r2SCAN meta-GGA predicts that In1 Ni2 Pr2 (P4/mbm) (remark: 4f levels left out) has a calculated E_gap of 0.00 eV.
DFT (PBEsol) predicts that the (10-12) surface of Zr2Ni3Si (P63/mmc) (no spin) has a surface energy of 2.21 J m-2.